Computed values

Crystal & Space group & Functional & Magnetization M [μB per atom] \\
\hline
BiAc4O4Br & Cmmm & r2SCAN+rVV10 & 0.00 \\
Tl$_{2}$SnF$_{6}$ & Fm$\bar{3}$m & r2SCAN+rVV10 & 0.00 \\